Calculated properties

With DD-r2SCAN, we obtain for In on Sn's site next to In on Sn's site in rutile SnO2 (space group P42/mnm) (in its lowest form at each charge) (remark: the supercell may bias an open shell's anisotropy; not checked against measurements) a change in formation energy per unit tensile biaxial strain in the (001) plane for charge state -1 with the Fermi level at the valence band maximum of -154 meV/%, a lowest slope of formation energy vs. tensile strain among defect orientations, uniaxial stress along [100], charge -1, Fermi level at the valence band maximum of -32 meV/% and a max. dE_f/dε over orientations (uniaxial stress ∥ [100], tensile ε > 0, q = -1, E<sub>F</sub> = E<sub>VBM</sub>) of -29 meV/%.

With DD-PBE0 on HSE06 geometries, we obtain for a vacancy–Hf defect pair (V<sub>Al</sub>–Hf<sub>Al</sub>) in theta-aluminum(III) oxide (charge 0, spin 1, on the Al site with 4 O at a mean 1.77 Å and the Al site with 4 O at a mean 1.77 Å, about Cs symmetry, nucleus: Al with 4 O at 1.75 to 1.79 Å, 3.19 Å from the atom with the most spin, mean of 2 alike) (remark: the ground state is unsure) a ²⁷Al quadrupolar coupling constant of 5.58 MHz and a N↑ − N↓ in the atom's Voronoi cell of -0.001 electrons.

With r2SCAN+rVV10//rev-vdW-DF2, we obtain for the reaction Rh(acac)(cod)* → Rh(acac)* + cod* on Rh(100) (acac: acetylacetonate, cod: 1,5-cyclooctadiene) (remark: this method puts whole depositions too far uphill) a reaction energy at infinite separation of the adsorbed species of -0.04 eV.

With DD-PBE0 on r2SCAN geometries, we obtain for Ir_i in amorphous GeSe (charge q = -1, E<sub>F</sub> − E<sub>VBM</sub> = E<sub>g</sub>/2, mean of the per-cell minimum-energy sites) (remark: not checked against measurements; a learned potential made the glass) a solution energy relative to an isolated Ir atom of -7.47 eV.

With TASK on r2SCAN geometries, we obtain for GaSb (F-43m) with Si on 1.56% of the Sb sites (2.7×10²⁰ cm⁻³) (periodic array of neutral dopants, at the undoped r2SCAN+rVV10 lattice, no spin-orbit coupling) (remark: not checked against measurements) a rigid-band Fermi energy measured downward from the valence band edge of the dopant-free host at matched hole density of 0.175 eV and a rigid-band density of states at the Fermi level of the undoped host at the same hole concentration of 2.5e+21 per eV per cm³.

With r2SCAN ΔSCF on r2SCAN+rVV10 geometries, we obtain for a Br atom (bonded to 3 Pd of the surface) of reacted HBr (split into Br (on Pd) and H (on Pd)) on pristine Pd(111) (coverage 0.95 × 10¹⁴ cm⁻²) (remark: other products may be lower) a Br 3d5/2 core-level binding energy relative to E<sub>F</sub> (calibrated against one experimental peak) of 68.56 eV.

With HSE, we obtain for a Cr atom occupying an Al lattice site (Cr<sub>Al</sub>) in 2H-aluminium nitride (charge -1, spin 2, about C3v symmetry, nucleus: N with 3 Al at 1.86 Å and 1 Cr at 2.03 Å, 2.03 Å from the atom with the most spin) a ¹⁴N A-tensor eigenvalue of smallest magnitude of -1.83 MHz, a principal component of A(¹⁴N) with the second-largest magnitude of -1.83 MHz, a principal ¹⁴N hyperfine coupling constant of largest magnitude of -3.09 MHz and a core contribution to A<sub>iso</sub>(¹⁴N) of 0.04 MHz.

Calculations on the encounter complex of the gas-phase oxidative addition Rh(Me-amd)(CO)<sub>2</sub> + CH<sub>3</sub>OH -> RhH(Me-amd)(CH<sub>3</sub>O)(CO)<sub>2</sub> (singlet; Me-amd: N,N'-dimethylacetamidinate) with ωB97X-D3(BJ) yield a distance between the O and H atoms whose bond is broken in the reaction of 0.97 Å, a Mayer bond order of the O–H bond broken in the reaction of 0.93, a rhodium–oxygen distance for the bond that the reaction forms of 3.30 Å, a Rh-O Mayer bond order (bond formed by the reaction) of 0.03, a rhodium–hydrogen distance for the bond that the reaction forms of 2.38 Å and a Rh-H Mayer bond order (bond formed by the reaction) of 0.05.

Calculations on the attack of F⁻(aq) that cleaves the Ge–O linkage in GeF<sub>3</sub>–OSi(OH)<sub>3</sub> (a molecular model of germanium silicate) (with 3 extra explicit water molecules and 1 M etchant, via an associative route) with PBE0-D3(BJ)/SMD//B3LYP-D4 (remark: this method missed its lab check; the change with temperature is unreliable) yield a log10 of the Eyring rate constant per bond (s⁻¹) at 80 °C and 1 M etchant of 7.7.

Calculations on gaseous ReF2 (name: rhenium difluoride) with binary-encounter-Bethe (BEB) theory on G0W0 levels//ωB97X-D3(BJ) (remark: not checked against measurements) yield a Maxwellian electron-impact ionization rate coefficient at T<sub>e</sub> = 2 eV of 1.6e-16 m³/s, a Maxwellian electron-impact ionization rate coefficient at T<sub>e</sub> = 3 eV of 1.4e-15 m³/s, a Maxwellian electron-impact ionization rate coefficient at T<sub>e</sub> = 5 eV of 9.4e-15 m³/s and a Maxwellian electron-impact ionization rate coefficient at T<sub>e</sub> = 10 eV of 5.1e-14 m³/s.

With ωB97M-V/SMD//B3LYP-D4, we obtain for TS3 of F⁻ attack on the Si-Ge bond of the SiF<sub>3</sub>-Ge(SiH<sub>3</sub>)<sub>3</sub> cluster model of SiGe in aqueous solution (3 further explicit waters, etchant at 1 mol/L, associative path; at this point: Si-Ge breaks) a Si(central)–Ge(leaving) Wiberg index of 0.05, a net atomic charge of the silicon centre from intrinsic atomic orbitals of 2.06 e and an IAO partial charge of the leaving germanium atom of -0.58 e.

Calculations on a Be atom occupying a Ga lattice site (Be<sub>Ga</sub>) in wurtzite gallium mononitride (q = 0, S = 1/2, approximately C_3v symmetry) with PBEsol on HSE06 geometries yield a summed spin population Σρ(Be) of 0.00 electrons, a summed spin population Σρ(Ga) of 0.00 electrons and a summed spin population Σρ(N) of 0.99 electrons.

Calculations on the Al interstitial (Al<sub>i</sub>) in hexagonal Pd<sub>2</sub>Si (dipalladium silicide) (space group P-62m) with r²SCAN yield a partial charge on aluminum from Bader analysis of 1.86 e, an atomic magnetic moment of aluminum of 0 μ_B, a relaxation volume of 16.3 Å³, a closest Al-Pd contact of 2.42 Å and a closest Al-Si contact of 2.74 Å.

Calculations on a 5-atom In cluster on hydroxylated monoclinic HfO2(-111), with 2.3 terminal OH and 2.3 bridging OH per nm² (unreacted with the surface) with rev-vdW-DF2 (remark: the same calculation in r2SCAN+rVV10 missed its lab check; the flat form isn't level) yield an E(heaped or upright) − E(flat-lying) of -0.21 eV.

With GGA-PBEsol, we obtain for the band of the O-H stretch of weakly hydrogen-bonded OH bonded to Hf (one mode per cell) at the reacting site before the step O-Hf(C5H5)(OH)2* + H2O → O-Hf(OH)3* + CpH (earlier: HfCp(NMe2)3 binds at O-H and loses NMe2 as HNMe2, then H2O replaces the grafted group's NMe2 with OH, releasing HNMe2 (twice)) on α-cristobalite SiO<sub>2</sub>(101) surface with 4.9 single silanol groups per nm² (1.6 nm² per periodic cell) (remark: not checked against measurements) an integrated IR absorption intensity per cell, polarised along the surface normal of 65 km/mol.

Calculations on an F atom (bonded to W, and to Zr of the surface; one of 3 alike) of intact adsorbed WF6 on bare monoclinic-phase ZrO<sub>2</sub> (-111) substrate (coverage 0.75 × 10¹⁴ cm⁻²) with r2SCAN on r2SCAN+rVV10 geometries (remark: at best metastable, as a reacted form is lower) yield a net Bader charge of the fluorine atom in the ground state of -0.69 e, a Bader charge on F in the core-hole state, including the charge of the hole of 0.00 e, a screening electrons gained by the adsorbate with the core hole (Bader count, which overstates charge transfer) of 0.21 and an initial-state F 1s CLS range over like atoms (max − min) of 0.19 eV.